Simulation summary

With HISS + one-dimensional multiphonon theory with HSE06 coupling, we obtain for substitutional P on the Ge site (P_Ge) in α-quartz germanium(IV) oxide (overall spin moment 1 μB when the defect charge is 0, 0 μB when it is -1) (remark: one charge is never the lowest (negative U); near or past the s-wave limit, so it only shows fast capture; such values missed their lab check badly, and real capture can be far faster) a direct multiphonon capture cross-section at 300 K (electron capture at charge 0) of 5.9e-14 cm².